Computed values

At the r²SCAN+rVV10 level, an isolated Y adatom on Au(111) shows an energy change on exchange with a surface atom of -1.554 eV. At the r²SCAN+rVV10 level, an isolated Hf adatom on Al(100) shows an energy change on exchange with a surface atom of -1.844 eV.